DFT results

When CH2OH(ads) on Rh(211) precovered with cyclopentadienyl (Cp) groups at 1.7 per nm² (A = 1.78 nm²) is calculated with rev-vdW-DF2 (remark: this method missed its lab check on clean surfaces; the search may have missed a lower arrangement of the layer; the clean surface's cell may differ in width), the adsorption energy difference from the bare surface (positive if weaker) is 0.10 eV.
When COOH adsorbed on Ru(10-15) precovered with 1.8 (Cp) per nm² (1.69 nm² cell) is calculated with RPBE//rev-vdW-DF2 (remark: the same calculation in rev-vdW-DF2 missed its lab check on clean surfaces; the clean surface's cell may differ in width), the adsorption energy difference from the bare surface (positive if weaker) is 0.08 eV.